Calculated properties

Q: What does optB88-vdW give for silver on the lithium site in NbLi₃S₄ in P4̄3m (1 out of 12)?
A: The substitution energy is 2.02 eV.